[OFR2] La2PtPd (Fm-3m, No. 225): atomic volume = 24 Å3/atom
[rSCAN] Mg3ZrIr4 (Im-3m): computed energy gap = 0.0 eV
[PET-OMat-S (machine-learned potential)] Cs2LaBiS4 (P2/m, No. 10): Hill shear modulus = 20.57 GPa, Young's modulus E in the Hill approximation = 51.84 GPa, ν_VRH = 0.260, isotropic aggregate VP = 3.638 km s⁻¹, polycrystalline shear wave velocity = 2.072 km s⁻¹, Debye temperature (elastic) = 215.7 K
[rev-vdW-DF2] MgGeN2 (R3m), +1% uniaxial strain along [0001], other dimensions held: E_strain = 1.045 meV/atom, uniaxial stress (tension positive) = 2.907 GPa